{"compound": "Mn-Pt compound MnPt5", "space_group": "P4/mmm", "method": "MACE-MPA-0 (machine-learned potential)", "remark": "not the ground state", "Voigt–Reuss–Hill shear modulus [GPa]": 63.93, "VRH Young's modulus [GPa]": 175.7, "elastic stiffness coefficient c11 [GPa]": 333.6, "elastic stiffness coefficient c12 [GPa]": 150.8, "elastic stiffness coefficient c13 [GPa]": 204.7, "elastic stiffness coefficient c33 [GPa]": 304.6}
{"compound": "Sc3Zn2Al", "space_group": "P-3m1", "method": "PET-MAD-S 1.6 (machine-learned potential)", "Voigt–Reuss–Hill shear modulus [GPa]": 44.73, "VRH Young's modulus [GPa]": 111.5, "elastic stiffness coefficient c11 [GPa]": 148.4, "elastic stiffness coefficient c12 [GPa]": 43.94, "elastic stiffness coefficient c13 [GPa]": 26.46, "elastic stiffness coefficient c33 [GPa]": 167.8}
{"compound": "Ga3AlN3P", "space_group": "R3m", "method": "PET-OMat-S (machine-learned potential)", "Voigt–Reuss–Hill shear modulus [GPa]": 80.28, "VRH Young's modulus [GPa]": 200.2, "elastic stiffness coefficient c11 [GPa]": 256.7, "elastic stiffness coefficient c12 [GPa]": 81.67, "elastic stiffness coefficient c13 [GPa]": 58.54, "elastic stiffness coefficient c33 [GPa]": 274.6}
{"compound": "Eu-Mg-In compound EuMg6In2", "space_group": "P4/mmm", "method": "PET-OMat-S (machine-learned potential)", "Voigt–Reuss–Hill shear modulus [GPa]": 16.24, "VRH Young's modulus [GPa]": 42.08, "elastic stiffness coefficient c11 [GPa]": 46.12, "elastic stiffness coefficient c12 [GPa]": 26.52, "elastic stiffness coefficient c13 [GPa]": 28.20, "elastic stiffness coefficient c33 [GPa]": 50.82}
{"compound": "PdPt2Sb2", "space_group": "R-3m", "method": "PET-OMat-S (machine-learned potential)", "Voigt–Reuss–Hill shear modulus [GPa]": 23.47, "VRH Young's modulus [GPa]": 65.94, "elastic stiffness coefficient c11 [GPa]": 142.4, "elastic stiffness coefficient c12 [GPa]": 111.4, "elastic stiffness coefficient c13 [GPa]": 91.47, "elastic stiffness coefficient c33 [GPa]": 163.7}
{"compound": "MgYPtGe2 (magnesium yttrium platinum germanide)", "space_group": "I-4m2", "method": "PET-OMat-S (machine-learned potential)", "Voigt–Reuss–Hill shear modulus [GPa]": 41.79, "VRH Young's modulus [GPa]": 109.5, "elastic stiffness coefficient c11 [GPa]": 144.6, "elastic stiffness coefficient c12 [GPa]": 62.94, "elastic stiffness coefficient c13 [GPa]": 74.05, "elastic stiffness coefficient c33 [GPa]": 154.2}
{"compound": "Nb-Ta-W compound Nb8TaW3", "space_group": "C2/m", "method": "SevenNet-l3i5 (machine-learned potential)", "Voigt–Reuss–Hill shear modulus [GPa]": 34.83, "VRH Young's modulus [GPa]": 98.80, "maximum zone-centre phonon frequency ω_max of the modelled cell [1/cm]": 211.2, "ΔH_mix relative to Nb2W (I4/mmm) and Nb2Ta (I4/mmm) [meV per atom]": -0.145, "VRH Poisson's ratio": 0.418, "longitudinal sound speed in the polycrystalline material [km/s]": 4.660}
{"compound": "Ga2Al3N5", "space_group": "R3m", "method": "PET-OMat-S+D3(BJ) (machine-learned potential)", "Voigt–Reuss–Hill shear modulus [GPa]": 118.7, "VRH Young's modulus [GPa]": 294.7, "elastic stiffness coefficient c11 [GPa]": 381.2, "elastic stiffness coefficient c12 [GPa]": 111.4, "elastic stiffness coefficient c13 [GPa]": 77.24, "elastic stiffness coefficient c33 [GPa]": 416.2}